DFT results

compound  symmetry  case  method  remark  result
bare Ru(0001) surface  -  reaction [S]* + HfCp(NMe2)3 → NMe2* + [S]Hf(C5H5)(NMe2)2* (HfCp(NMe2)3 = (cyclopentadienyl)tris(dimethylamido)hafnium) at a full inhibitor layer of benzenethiol (bound by PhSH → C6H5* + S* + ½ H2; 1.9 per nm²), at a gas pressure of 10 Pa, in a 1.57 nm² simulation cell  transition-state theory on optB88-vdW//r2SCAN+rVV10  not checked against measurements; from a constrained structure, not a true saddle; with estimated vibrations  Arrhenius activation energy for reaction from the adsorbed state (250 °C) 1.56 eV; log10 k_fwd (k_fwd in s⁻¹, adsorbed reactant) at 250 °C -6.7; log10 of the back-reaction rate constant in s⁻¹ at 250 °C 2.0; log10(r_fwd / s⁻¹) per site at 250 °C, reverse reaction neglected -12.6
Pd2Si (palladium silicide)  P-62m  randomly distributed Si vacancies, c = 3.2/100 per lattice site, or 10% relative to Si sites only  DFT-PBEsol  many defects may have changed form on relaxing  g(EF), electronic density of states per atom at the Fermi level 0.31 states/(eV atom)
Re(0001) with 1.0 F per nm² on its terrace  -  etch step *ReF5 + *F → ReF6(g) (the Re is an adatom, and takes F from the terrace), 1.05 nm² cell  r2SCAN+rVV10  -  Re-F separation at the saddle point (bond formed in the reaction) 2.42 angstrom; Re-F distance at the transition state, a bond that the reaction breaks, shorter of two 2.05 angstrom; Re-F interatomic distance at the saddle point, longer of two bonds the reaction breaks 3.52 angstrom; minimum possible magnitude of the TS imaginary frequency 142 cm⁻¹
AlN(10-10), with one F on each top Al and one H on each top N, after adsorbing 6.5 HF per nm²  -  0.93 nm^2 surface supercell  RPBE//r2SCAN+rVV10  a rebuilt layer, which a real surface needn't reach  modification-induced vacuum level shift, measured against the potential deep inside the slab -0.72 eV
Hf0.5Zr0.5O2 with the monoclinic P21/c structure and 9.38% cationic substitution by Ce  -  cell and ions relaxed to zero stress, single Zr15Hf14Ce3O64 SQS cell  r2SCAN+rVV10  -  mass density 7.775 g/cc; effective polar-mode frequency 335 cm⁻¹
monoclinic hafnium oxide  P2_1/c  Mo_Hf, charge -3, spin 1/2, about C1 symmetry, nucleus: Hf with 7 O at 1.99 to 2.41 Å and 1 Mo at 2.74 Å, 2.74 Å from the atom with the most spin  r2SCAN on HSE06 geometries  this charge is never the stable one  Voronoi atomic spin population ρ -0.074 electrons
V2C (divanadium carbide)  Pbcn  r²SCAN meta-GGA geometry, axes labelled b, c, a from longest to shortest  PBEsol + Boltzmann transport with a constant relaxation time  the same calculation in r2SCAN missed its lab check on Hall coefficients for a constant mean free path  ordinary low-field Hall coefficient RH for B ∥ a at 295 K (negative for electrons) 5.46 ×10⁻¹⁰ m³/C; low-field ordinary Hall constant at 295 K for a field applied along the b direction (positive if hole-like) 0.206 ×10⁻¹⁰ m³/C; normal Hall coefficient at 295 K in a weak magnetic field parallel to c (negative for n-type conduction) 1.88 ×10⁻¹⁰ m³/C; orientationally averaged weak-field ordinary Hall coefficient at 295 K 2.51 ×10⁻¹⁰ m³/C
the reaction Ir(CH2CHCHCH2)* → Ir* + CH2CHCHCH2* on Ir(211)  -  -  harmonic transition-state theory on rev-vdW-DF2  this method missed its lab check on barriers; the barrier may be too low, as DFT didn't follow the whole path; the saddle is mainly another motion than the bond's breaking  log10 of the rate constant of the forward reaction in s⁻¹ at 200 °C 2.8; log10 of the rate constant of the forward reaction in s⁻¹ at 300 °C 4.5; log10 of the rate constant of the forward reaction in s⁻¹ at 400 °C 5.7; lg(k_rev/s⁻¹) at 300 °C, site-normalised, unit coverages 4.1
model Ru native oxide: disordered RuO2 overlayer on Ru(0001), 3.8 OH per nm²  -  MoF6 adsorbed, simulation cell cross-section 1.57 nm²  transition-state theory on rev-vdW-DF2//r2SCAN+rVV10  not checked against measurements; a structure isn't fully relaxed; its electronic state is in doubt; one patch of a glass that a learned potential made; the reference surface relaxed to a lower form  Ea(molecular desorption, 250 °C) in the Arrhenius rate law 1.06 eV; log10 of the first-order rate constant for molecular desorption in s⁻¹ at 150 °C 4.6; log10 of the first-order rate constant for molecular desorption in s⁻¹ at 250 °C 7.0; log10 of the first-order rate constant for molecular desorption in s⁻¹ at 350 °C 8.7; log10 of the first-order rate constant for molecular desorption in s⁻¹ at 450 °C 9.8
(Zn, V)-codoped w-AlN with Zn on 4.17% and V on 2.08% of cation sites  -  zero stress, single Al45Zn2VN48 SQS, monodomain state  DFT-PBEsol  not checked against measurements  piezoelectric tensor component e33 1.59 C/m²; piezoelectric tensor component e31 -0.62 C/m²; piezoelectric tensor component e15 -0.32 C/m²; e31,f -1.13 C/m²
a free-standing (001) film of 6 cation layers cut from monoclinic (P21/c) Hf0.5Zr0.5O2  -  Hf and Zr in alternate planes, at +3% biaxial strain, bare  one-shot HSE06 on r2SCAN+rVV10 orbitals and geometries  not checked against measurements; the k-mesh can miss a band edge  ionization energy averaged over both surfaces 7.88 eV; Eea averaged over the two sides 2.58 eV; calculated band gap Eg (counting any surface states) 5.3 eV
amorphous indium gallium zinc oxide with an atomic ratio of In:Ga:Zn = 2:2:1  -  O atom (of a hydroxyl; neighbours In at 2.17 Å (which has 6 O), In at 2.24 Å (6 O), In at 2.28 Å (6 O); H at 0.988 Å; 0.99 Å from the defect) at interstitial H (charge +1; as a hydroxyl; nearest metals In at 2.3 Å, Ga at 2.6 Å, In at 2.6 Å, In at 2.7 Å and Ga at 2.9 Å)  HSE06 on r2SCAN geometries  such values missed their lab check; a learned potential made the glass  ¹⁷O C_Q -4.31 MHz; η (EFG) 0.69